Q: What does DFT-r2SCAN give for the (116) face of ZnZr2 [I4/mmm]?
A: The work function is 3.48 eV.

Q: What does DFT-r2SCAN give for HfZr2C3 [P-3m1]?
A: The energy of formation is -1.03 eV per atom.

Q: What does DFT-HSE06 give for magnesium fluoride (MgF2) [Pbcn]?
A: The calculated least direct gap is 9.66 eV.
When MgF2 (P42/mnm) is measured, the band gap is 12.2 eV.

Q: What does DFT-HSE06 give for Ca2Li3SbO6 [C2/m]?
A: The calculated band gap is 5.03 eV.